At the optB88-vdW//r2SCAN+rVV10 level, the reaction O-H* + SiPh(OMe)3 → O-SiPh(OMe)2* + MeOH (SiPh(OMe)3 = trimethoxy(phenyl)silane) on methyl-functionalized amorphous SiO2 (model of SiOCH) with 2.8 Si-CH3/nm² and 1.4 OH/nm² (1.45 nm² of surface per supercell) (remark: r2SCAN+rVV10 missed its lab check on barriers; one patch of a glass that a learned potential made; the slab may have a lower form) shows an activation barrier (from the adsorbed state) of 1.38 eV and a transition-state energy (relative to the separated reactants) of -0.05 eV.